Computed values

AlPb (C2/m) | GGA-PBE | electronic density of states near the Fermi level (within about 0.2 eV): 0.437 states/eV per atom | mean carrier speed at the Fermi energy: 11.27 10⁵ m/s
ScAgGe, slab model of the (10$\bar{1}$0) surface, approximately 8 Å thick, indexed in the unit cell of the ordered structure | LDA (remark: doubtful) | E$_{vac}$ − E$_{F}$: 4.07 eV